Computed values

1. Na<sub>2</sub>HgMnCl<sub>6</sub> in R3, ISPIN = 1: PBEsol energy relative to the FM-initialized state 1892 meV per Mn atom
2. ZnMn<sub>2</sub>SnO<sub>6</sub> in R3, antiferromagnetic order between adjacent (0001) planes: LC-ωPBE (remark: doubtful: it includes the strain energy of another functional's geometry) energy relative to the FM-initialized state -120.5 meV per Mn atom
3. ScMn<sub>2</sub>Ga<sub>5</sub> in I4/mmm, antiferromagnetic order between adjacent (110) planes: r²SCAN (remark: doubtful: it includes the strain energy of another functional's geometry) energy relative to the FM-initialized state 110.7 meV per Mn atom
4. Hf<sub>6</sub>MnAsP in P-6, antiferromagnetic order between adjacent (10-10) planes: r²SCAN (remark: doubtful: it includes the strain energy of another functional's geometry) energy relative to the FM-initialized state -4.56 meV per Mn atom
5. HgMn<sub>3</sub>Se<sub>3</sub>Te in P3m1, ISPIN = 1: PBEsol energy relative to the FM-initialized state 756.5 meV per Mn atom
6. Cd<sub>4</sub>MnPd<sub>5</sub> in P4/mmm, antiferromagnetic order between adjacent (100) planes: r²SCAN (remark: doubtful: it includes the strain energy of another functional's geometry) energy relative to the FM-initialized state 12.39 meV per Mn atom
7. MnGeSe<sub>4</sub> in C2/m, antiferromagnetic order between adjacent (001) planes: LDA (remark: doubtful: it includes the strain energy of another functional's geometry) energy relative to the FM-initialized state 45.35 meV per Mn atom
8. Mn<sub>2</sub>AlSi in I4/mmm, ISPIN = 1: LDA (remark: doubtful: it includes the strain energy of another functional's geometry) energy relative to the FM-initialized state -100.7 meV per Mn atom